compound & symmetry & case & experiment & functional & remark & static ε_r \\
\hline
In2AlAs3 & Imm2 & on the lattice of In2AlP3 & - & DFT (PBEsol) & doubtful & 13.5 \\
Mg₂ZnO₃ & P-3m1, trigonal & -3.6% uniaxial deformation along [0001] & - & RPBE+D4 & - & 13.7 \\
tetragonal barium peroxide & I4/mmm, tetragonal & biaxially strained by +1% in the (110) plane & unstrained BaO2 (C11, I4/mmm): static permittivity = 10.7 (at 2 MHz) & DFT (PBE) & - & 20.0 \\
CaCd2P2 & P-3m1 & - & - & DFT (PBEsol) & doubtful & 22.0 \\